| Compound | Symmetry | Case | Theory | e²qQ/h (⁹¹Zr) [MHz] | N↑ − N↓ in the atom's Voronoi cell [electrons] |
|---|---|---|---|---|---|
| monoclinic ZrO2 | P2_1/c | N_O-Mg_Zr pair, charge 0, spin 1/2, on the O site with 3 Zr at a mean 2.09 Å, about C1 symmetry, nucleus: Zr with 6 O at 2.11 to 2.22 Å and 1 N at 2.24 Å, 2.24 Å from the atom with the most spin | PBEsol on HSE06 geometries | -21.2 | -0.003 |